Calculated properties

We ran DFT (LDA) on KGeH₃ [P2₁/m] and found that its ΔH_f is -0.22 eV/atom.
We ran DFT-HSE06 on a Cd-on-Hg substitution (Cd_{Hg}) (site 1 of 2) in Hg₆BeTe₇ [R3] (1 in 12) and found that its theoretical largest energy gap near the Fermi level is 0.517 eV and its theoretical HOMO-LUMO gap is 0.517 eV.
We ran SevenNet-l3i5 (machine-learned potential) on neutral O in an interstitial position (Oᵢ) in CuAu₈ [I4/mmm] (27-atom cell, Cu-rich) and found that its formation enthalpy is 0.44 eV.
We ran DFT-PBEsol on Au₂Y₂Si₃ [P2₁/m] and found that its density of electronic states g(E) within roughly 0.4 eV on either side of the Fermi level is 0.287 states/eV per atom.
We ran DFT (LDA) on an atomically thin sheet of SnGeS₃ [P2₁/c] (2 layers) and found that its ionization potential is 5.39 eV.
When ZnIrSr₂(11-20) [R3m] (6.5 Å film) is calculated with DFT-PBEsol, the E_surf is 0.80 J/m².
We ran HISS on Ba₂SeH₂(10-11) [P-3m1] (17.3 Å film) and found that its theoretical E_gap is 2.93 eV.
We ran DFT-HSE06 on a neutral vacancy on the S sublattice (V_{S}) (site 2 of 2) in α-Cu₂BaS₂ (40-atom cell, from the pure elements) (remark: doubtful: it includes the strain energy of another functional's geometry) and found that its formation enthalpy is 3.63 eV.
When Sr₂BaNa₃AsSb₂ [Amm2] is calculated with DD-r2SCANH, the theoretical E_gap is 1.86 eV.
When an Au-on-Nb substitution (Au_{Nb}) in InNb₃ [Pm-3n] (1 in 24) is calculated with DFT-r2SCAN, the density of electronic states g(E) within roughly 0.4 eV on either side of the Fermi level is 1.016 states/eV per atom.
When Al₅Pd₂Zr(1 0 0) [I4/mmm] (4.1 Å film) is calculated with optB88-vdW, the density of electronic states g(E) within roughly 0.2 eV on either side of the Fermi level is 0.667 states/eV per atom.
We ran DFT-PBEsol on InKSe(1 1 0) [Cmcm] (11.8 Å film) and found that its theoretical lowest direct bandgap is 0.405 eV.